r2SCAN+rVV10 predicts that AlMe2Cl adsorbed on Si(111), with one CH3 on each top Si atom (adsorbed without dissociation, 0.87/nm²) has a nearest nonbonded approach of adsorbate Al to surface C of 2.87 angstrom and a largest change in Al–Cl bond distance upon adsorption of 0.016 angstrom.